H2F3⁻-induced splitting of GeH2(SiH3)-SiH3 (SiGe model cluster) at its Ge–Si bond under aqueous conditions, direct mechanism with no adduct intermediate, 3 additional explicit waters, etchant concentration 1 mol/L by ωB97M-V/SMD//B3LYP-D4 (remark: this method missed its lab check; ωB97M-V's barriers for Ge and SiGe are far above those from measured etch rates) → Gibbs free energy barrier at 25 °C (largest rise from the reactants or any preceding minimum) 168.8 kJ/mol, per-bond log10 TST rate (rate in s⁻¹) for 1 M etchant at T = 25 °C -16.8, Eyring log(k_2/M⁻¹ s⁻¹) per bond at 25 °C and infinite dilution -16.8
aqueous Ge–Ge bond scission in the Ge model cluster Ge(GeH3)(OH)2–GeH3 by HF, associative attack at 1 molar etchant, with 3 more water molecules included explicitly by LC-ωPBE-D3(BJ)/SMD//B3LYP-D4 (remark: this method missed its lab check; ωB97M-V's barriers for Ge and SiGe are far above those from measured etch rates) → Gibbs free energy barrier at 25 °C (largest rise from the reactants or any preceding minimum) 145.7 kJ/mol, per-bond log10 TST rate (rate in s⁻¹) for 1 M etchant at T = 25 °C -12.7
aqueous cleavage of the Hf-O bond of Hf(OH)3-OAl(OH)2(H2O) (a cluster model of doped or mixed HfO2) by H3PO4, 3 additional explicit waters, etchant concentration 1 mol L⁻¹, via initial coordination of the entering ligand to the metal, not the lowest route located by ωB97M-V/SMD//B3LYP-D4 (remark: this method missed its lab check; the metal has fewer neighbors than in many solids, so may react far more easily than its film; the metal may hold too few waters; ωB97M-V's barriers on metals are below measured ones; forms with a further bridge, which can be much lower, were left out) → Gibbs free energy barrier at 25 °C (largest rise from the reactants or any preceding minimum) 66.2 kJ/mol
H3PO4-induced splitting of the Si–N bond in a water-solvated silicon nitride cluster (Si(NH2)3-NHSiF3), associative attack at 1 molar etchant, with 3 more water molecules included explicitly by ωB97M-V/C-PCM//B3LYP-D4 (remark: this method missed its lab check; probably overstates the barrier, as another protonated group would leave first; ωB97M-V's Si-N barriers are far below those from measured etch rates) → largest free energy barrier at 25 °C measured from the reactants or any preceding on- or off-pathway minimum 140.7 kJ/mol, per-bond log10 TST rate (rate in s⁻¹) for 1 M etchant at T = 25 °C -11.9
aqueous cleavage of the Zn-O bond of Zn(OH)(H2O)2-OIn(OH)2(H2O) (a cluster model of an oxide of In, Ga, Zn or Sn, such as IGZO or ITO) by acid hydrolysis with H3O⁺, 3 extra explicit H2O, [etchant] = 1 M, hydrolysis pathway by LC-ωPBE-D3(BJ)/SMD//B3LYP-D4 (remark: this method missed its lab check; the metal has fewer neighbors than in many solids, so may react far more easily than its film; the metal may hold too few waters; ωB97M-V's barriers on metals are below measured ones; forms with a further bridge, which can be much lower, were left out) → Gibbs free energy barrier at 25 °C (largest rise from the reactants or any preceding minimum) 29.6 kJ/mol, per-bond log10 TST rate (rate in s⁻¹) for 1 M etchant at T = 25 °C 7.6
the aqueous cleavage of the Ga-O bond of Ga(OH)2(H2O)-OZn(OH)(H2O)2 (a cluster model of an oxide of In, Ga, Zn or Sn, such as IGZO or ITO) by HCl, 3 further explicit waters, etchant at 1 mol/L, its parts already together, a path on which the metal first binds the new group by r2SCAN-D4/SMD//B3LYP-D4 (remark: this method missed its lab check; the metal has fewer neighbors than in many solids, so may react far more easily than its film; the metal may hold too few waters; ωB97M-V's barriers on metals are below measured ones; forms with a further bridge, which can be much lower, were left out) → Gibbs free energy barrier at 25 °C (largest rise from the reactants or any preceding minimum) 37.7 kJ/mol, log₁₀(k_TST/s⁻¹) per bond (25 °C, [preassociated etchant] = 1 M) 6.2
the aqueous cleavage of the Si-O bond of Si(CH3)2-O in the ring Si(CH3)2O(SiH2O)2 (a cluster model of a low-k organosilicate) by HF, 3 further explicit waters, etchant at 1 mol/L, associative path by ωB97M-V/C-PCM//B3LYP-D4 (remark: this method missed its lab check) → Gibbs free energy barrier at 25 °C (largest rise from the reactants or any preceding minimum) 103.4 kJ/mol, per-bond log10 TST rate (rate in s⁻¹) for 1 M etchant at T = 25 °C -5.3
Si-O bond breaking by HF(aq) plus H3O⁺(aq) in SiO2 modeled as a Si(OH)3-OSi(OH)3 cluster, 3 additional explicit water molecules, 1 M preassociated etchant, alternative associative pathway, not the lowest path found by PBE0-D3(BJ)/SMD//B3LYP-D4 (remark: this method missed its lab check) → Gibbs free energy barrier at 25 °C (largest rise from the reactants or any preceding minimum) 58.2 kJ/mol
aqueous cleavage of the Si-O bond of Si(OH)3-OB(OH)3⁻ (a cluster model of borosilicate glass) by water (helped by H3PO4), associative attack at 1 molar etchant, with 3 more water molecules included explicitly by PBE0-D3(BJ)/SMD//B3LYP-D4 (remark: this method missed its lab check) → Gibbs free energy barrier at 25 °C (largest rise from the reactants or any preceding minimum) 78.3 kJ/mol, per-bond log10 TST rate (rate in s⁻¹) for 1 M etchant at T = 25 °C -0.9
SiF3–CH3 + HF (aqueous Si–C cleavage, low-k organosilicate cluster model), associative attack at 1 molar etchant, with 4 more water molecules included explicitly by LC-ωPBE-D3(BJ)/SMD//B3LYP-D4 (remark: this method missed its lab check) → Gibbs free energy barrier at 25 °C (largest rise from the reactants or any preceding minimum) 142.6 kJ/mol, per-bond log10 TST rate (rate in s⁻¹) for 1 M etchant at T = 25 °C -12.2
aqueous cleavage of the Si-N bond of Si(NHSiH3)3-NH2 (a cluster model of silicon nitride) by water (helped by acetic acid), associative attack at 1 molar etchant, with 3 more water molecules included explicitly by LC-ωPBE-D3(BJ)/SMD//B3LYP-D4 (remark: this method missed its lab check; ωB97M-V's Si-N barriers are far below those from measured etch rates) → Gibbs free energy barrier at 25 °C (largest rise from the reactants or any preceding minimum) 45.2 kJ/mol, per-bond log10 TST rate (rate in s⁻¹) for 1 M etchant at T = 25 °C 4.9
Si–N bond-breaking step in wet etching of silicon nitride by aqueous HF (Si(OH)-NH at one corner of a Si4(NH)6 cage cluster, H at the others), 3 additional explicit waters, etchant concentration 1 mol/L, associative mechanism, alternative to the lowest-energy path located by ωB97M-V/SMD//B3LYP-D4 (remark: this method missed its lab check; ωB97M-V's Si-N barriers are far below those from measured etch rates) → Gibbs free energy barrier at 25 °C (largest rise from the reactants or any preceding minimum) 62.9 kJ/mol